Simulation summary

Within DFT-r2SCAN, interstitial H (charge +1) in a-InGaZnO4 (cooling rate 270 K/ps) (remark: not checked against measurements; a learned potential made the glass; without the cell's charged background, about 0.2 eV higher per unit of positive charge; with the core hole its sign may differ; some sites include a lasting rearrangement of the glass) is found to have an initial-state O 1s binding energy shift (averaged over non-hydroxyl O within 4 Å of the defect, relative to the same atoms in the defect-free structure, mean of 32 sites) of 0.10 eV, an initial-state O 1s BE shift (avg. over non-OH O within 4 Å of the defect vs. same atoms without it, min. of 32 sites) of -0.10 eV and a ΔBE(O 1s) (initial state, with defect minus without for the same atoms, mean over non-OH O at r ≤ 4 Å from the defect, max over 32 sites) of 0.26 eV.